GaAs, vanadium at the Ga position, charge -1, spin 3/2, about C3v symmetry, nucleus: Ga with 4 As at 2.42 to 2.46 Å, 4.15 Å from the atom with the most spin, mean of 3 alike
functional: HSE06
net unpaired spin inside the atomic Voronoi polyhedron: 0.022 electrons
s contribution to the site's PAW-sphere spin magnetisation: 0.012 electrons
atomic p spin population ρp (PAW sphere): 0.009 electrons
Nd↑ − Nd↓ in the atom's PAW sphere: 0.001 electrons